BiTeS4 in P1
functional: r2SCAN+rVV10
remark: without spin-orbit coupling
computed bandgap: 0.37 eV

V2AgAl in P4/nmm
functional: r2SCAN
volume per atom: 15.1 Å³ per atom

SrCaV2O6 in No. 26
functional: r2SCAN
formation energy: -3.02 eV per atom

NaTiHg in No. 11
functional: r2SCAN
volume per atom: 22.1 Å³ per atom

RuSbO4 in No. 109
functional: r2SCAN
largest altermagnetic splitting between spin-up and spin-down bands: 0.46 eV
average altermagnetic (AM) splitting of opposite-spin bands: 0.091 eV
altermagnetic (AM) stabilisation energy ΔE = min(E_non-AM) − min(E_AM): 1.8 meV per magnetic atom

Ti2CuBe3 in No. 194
functional: r2SCAN
modulus of elasticity in shear: 98 GPa
Young's modulus: 237 GPa

Co3Ni in No. 194
functional: PBEsol+DMFT at 600 K with a fixed double counting
magnetic-ion character at the poorer band edge in DMFT, set to 0 if gapless or if a wide band determines the gap: 0.00 %

SrIr2O5 in No. 57
functional: r2SCAN
crystal density: 9.71 g/cm3
formation energy ΔE_cp relative to the most competing phases: 43 meV atom⁻¹
E_coh: 5.25 eV per atom
density of states at the Fermi energy: 0.35 per eV per atom

yttrium orthovanadate (YVO4) in No. 141
functional: G0W0 with the Bethe-Salpeter equation (from r2SCAN)
computed G0W0+BSE optical gap: 4.20 eV
lowest direct exciton energy (G0W0+BSE): 4.20 eV
computed exciton binding energy E_b accounted for in the optical band gap: 1.00 eV
experiment: optical gap 4.0 eV (absorption edge, approximate)

SrTeF6 in P212121
functional: r2SCAN
net spin moment: 0.00 μ_B/atom

Li5CaF7 in No. 63
functional: HSE06
computed E_g^dir: 9.32 eV

Cu3In2Ga3P2S6 in No. 115
functional: a photovoltaic cell's simulation (drift-diffusion, with HSE06's gap and AMSET on r2SCAN's bands)
power conversion efficiency under 638 nm laser illumination: 42.8 %
fill factor (FF) under a 638 nm laser: 82 %
short-circuit current density J_sc normalized to laser irradiance at 638 nm: 498 mA/W
open-circuit voltage (V_OC) at a laser wavelength of 638 nm: 1.05 V

ErYO2(SeO4) in No. 11
functional: r2SCAN+rVV10
remark: 4f moments left out
net spin moment: 0.00 μ_B/atom

Mn2IrAl in No. 123
functional: r2SCAN
net spin moment: 0.00 μ_B/atom

Na2Fe3Si3 in No. 11
functional: r2SCAN
crystal density: 3.83 g/cm3
E_coh: 3.76 eV per atom
density of states at the Fermi energy: 0.381 per eV per atom

AlTi2N3 in No. 160
functional: r2SCAN
formation energy: -1.71 eV per atom

In3Ti2N5 in No. 143
functional: r2SCAN
crystal density: 6.19 g/cm3
formation energy ΔE_cp relative to the most competing phases: 69 meV atom⁻¹
E_coh: 4.83 eV per atom
density of states at the Fermi energy: 0.11 per eV per atom

ZrSbAs in Pnnm
functional: r2SCAN
formation energy: -0.82 eV per atom

Sc3MgPtP5 in No. 8
functional: r2SCAN+rVV10
formation energy: -1.12 eV per atom

BiMoS3 in No. 1
functional: r2SCAN+rVV10
crystal density: 5.92 g/cm3
formation energy ΔE_cp relative to the most competing phases: 39 meV atom⁻¹
E_coh: 4.26 eV per atom
density of states at the Fermi energy: 0.11 per eV per atom

HfTi2Cr3Ge3 in No. 62
functional: r2SCAN
formation energy: -0.46 eV per atom

BaAu3GaS4 in No. 2
functional: r2SCAN
computed E_g^dir: 2.30 eV

SrBi2NiSe5 in No. 12
functional: r2SCAN
net spin moment: 0.00 μ_B/atom

Ti2MnCuAl4 in No. 123
functional: PBEsol
formation energy: -0.31 eV per atom